Q: What does r2SCAN+rVV10 give for K₂PdH₆ (Fm3̄m)?
A: The theoretical density is 2.42 g/cm³, the energy relative to competing phases is -25 meV/atom and the atomization energy per atom is 2.55 eV atom⁻¹.